Computed values

PtPdNi6Si4 (Pm); DFT (r2SCAN); ΔH_f: -0.53 eV atom⁻¹